SrCaMgP2 (Cmc21) was studied in diffusion Monte Carlo on cohesion (with LDA's fixed nodes, against r2SCAN), where its diffusion Monte Carlo correction to the cohesive energy equals -0.16 eV atom⁻¹.

Within diffusion Monte Carlo on cohesion (with LDA's fixed nodes, against r2SCAN+rVV10), CsS3Br2 (#2) is found to have a diffusion Monte Carlo correction to the cohesive energy of -0.12 eV atom⁻¹.

Be2TeSe (#122) was studied in diffusion Monte Carlo on cohesion (with LDA's fixed nodes, against r2SCAN), where its diffusion Monte Carlo correction to the cohesive energy equals -0.10 eV atom⁻¹.

BaSi7N10 (#7) was studied in diffusion Monte Carlo on cohesion (with LDA's fixed nodes, against r2SCAN), where its diffusion Monte Carlo correction to the cohesive energy equals 0.03 eV atom⁻¹.

silicon monoselenide (SiSe) (#36) was studied in diffusion Monte Carlo on cohesion (with LDA's fixed nodes, against r2SCAN), where its diffusion Monte Carlo correction to the cohesive energy equals 0.06 eV atom⁻¹.

Within diffusion Monte Carlo on cohesion (with LDA's fixed nodes, against r2SCAN), Si2(CN2)N2 (#41) is found to have a diffusion Monte Carlo correction to the cohesive energy of 0.02 eV atom⁻¹.

Within diffusion Monte Carlo on cohesion (with LDA's fixed nodes, against r2SCAN), rock-salt BaO (Fm-3m) is found to have a diffusion Monte Carlo correction to the cohesive energy of -0.10 eV atom⁻¹.

double perovskite Rb2KScF6 (#225) was studied in diffusion Monte Carlo on cohesion (with LDA's fixed nodes, against r2SCAN), where its diffusion Monte Carlo correction to the cohesive energy equals -0.02 eV atom⁻¹.